First-principles data

- GaGe<sub>2</sub>As [R3m, #160]: r²SCAN ρ<sub>calc</sub> 5.26 g/cc, energy above the convex hull of competing phases 38 meV per atom, atomization energy per atom 3.56 eV per atom
- Cu<sub>4</sub>Y<sub>4</sub>O<sub>9</sub> [Pmm2, #25]: r²SCAN+U net spin moment 0.00 μB/atom
- Sb<sub>2</sub>SiSe<sub>5</sub> [P-1, #2]: HSE06+D3 calculated VBM–CBM gap 1.64 eV
- Mn3Te2Cl4 [P21/c], (100) surface: r²SCAN+rVV10 surface energy γ 0.22 J m-2
- WFeBa<sub>3</sub>N<sub>5</sub> [C2/c, #15]: r²SCAN ρ<sub>calc</sub> 6.47 g/cc, energy above the convex hull of competing phases -28 meV per atom, atomization energy per atom 5.24 eV per atom
- AlPd<sub>6</sub>FeB [P4/n, #85]: r²SCAN maximum magnetic moment on an individual atom 3.54 μB, net magnetization 0.00 T, Fermi-level spin polarization magnitude 0.00 %, energy gain of the FM state over the most stable alternative spin configuration -11 meV per magnetic atom
- Si3 Tc2 Zn1 [P4mm]: HSE calculated lowest direct bandgap 1.03 eV
- arsenolite (tetraarsenic hexoxide) [Fd-3m, #227]: r²SCAN shear modulus G 8 GPa, Young's modulus 18 GPa; vs lab value: As4O6 (amorphous): shear modulus 4.5 GPa, Young's modulus 11.9 GPa
- InCr2Mo5O12 [R3]: r²SCAN+U net spin moment 0.15 μB/atom
- W<sub>2</sub>In<sub>2</sub>O<sub>5</sub> [P2<sub>1</sub>/c, #14]: r²SCAN+rVV10 ρ<sub>calc</sub> 8.62 g/cc, energy above the convex hull of competing phases 41 meV per atom, atomization energy per atom 5.78 eV per atom, DOS at E<sub>F</sub> 0.32 per eV per atom
- BaSeS<sub>2</sub> [P-42<sub>1</sub>m, #113]: r²SCAN+rVV10 formation energy -1.31 eV per atom
- NbZrAg<sub>3</sub>S<sub>5</sub> [Cc, #9]: r²SCAN+rVV10 net spin moment 0.00 μB/atom
- Mn<sub>5</sub>GeO<sub>12</sub> [Cmmm, #65]: r²SCAN+U net spin moment 0.00 μB/atom
- SnTiFeO<sub>6</sub> [P-31c, #163]: r²SCAN+U+rVV10 net spin moment 0.11 μB/atom
- NbCr2C2 [R-3m], double counting: fixed, bands: pbesol, kelvin: 600: PBEsol+DMFT at 600 K with a fixed double counting DMFT magnetic-ion character of the band-edge states (lesser of the two edge values, 0 if there is no gap or a broad band defines it) 0.00 %
- Ti4RuGe [I422]: r²SCAN net spin moment 0.00 μB/atom
- Cu2NiO3 [C2/m], (10-1) surface: r²SCAN+U surface energy γ 0.58 J m-2
- SnTiF<sub>6</sub> [R-3, #148]: r²SCAN+U shear modulus G 9 GPa, Young's modulus 21 GPa
- MoCoSrN<sub>3</sub> [P-1, #2]: r²SCAN formation energy -0.55 eV per atom
- cobalt oxide hydroxide [Pbcn, #60]: r²SCAN+rVV10 bulk modulus B<sub>0</sub> 269 GPa
- Re3MnC [P63mc]: r²SCAN formation energy 0.06 eV per atom
- MgLa<sub>2</sub>O<sub>4</sub> [C2/m, #12]: r²SCAN volume per atom 15.0 Å^3/atom
- BiCdNa [P6<sub>3</sub>mc, #186]: r²SCAN+rVV10 bulk modulus B<sub>0</sub> 37 GPa
- VSrN<sub>2</sub> [P4/nmm, #129]: r²SCAN volume per atom 13.8 Å^3/atom